First-principles data

formula & space group & functional & density of states at the Fermi level [per eV per atom] \\
\hline
intermetallic VCrPt₆ & P6̄m2 & r²SCAN & 1.30 \\
Sr₃Co₂CmO₈ & Cm & r2SCAN+U & 0.056 \\
rubidium radium oxide (RbRa₄O₅) & C2/m & r²SCAN & 0.37 \\
intermetallic Hf₈RhPd₃ & P4/mmm & r²SCAN & 0.66 \\